Simulation summary

We ran PET-OMat-S+D3(BJ) (machine-learned potential) on Sn2HfSSe5 in P3m1 (-1.5% strain applied along the [1-100] axis) and found that its energy relative to the unstrained cell is 1.683 meV/atom and its uniaxial stress, positive in tension is -1.446 GPa.
When rhombohedral arsenic (+2.4% equibiaxial strain in (0001), other strain components zero) is calculated with LDA, the energy relative to the unstrained cell is 14.37 meV/atom and the mean in-plane stress, positive in tension is 4.513 GPa.
When WHfS2Te2 in P-3m1 (-1% biaxial strain in the (0001) plane) is calculated with rev-vdW-DF2 (remark: doubtful), the energy relative to the unstrained cell is 2.995 meV/atom.
When chalcopyrite CuGaS2 in I-42d (-3% uniaxial strain along [110], other dimensions held) is calculated with r2SCAN (remark: doubtful: two programs disagree under PBEsol), the energy relative to the unstrained cell is 8.259 meV/atom.